At the HSE06 level, CeAs<sub>5</sub> (P2<sub>1</sub>/m, No. 11) (fixed CeP<sub>5</sub> cell) shows a theoretical VBM–CBM gap of 0.0 eV.

According to r2SCAN, BaCa<sub>2</sub>Zn<sub>11</sub> (Immm, No. 71) ([001], [100] shear strain component = +1.12%) has a theoretical VBM–CBM gap of 0.0 eV.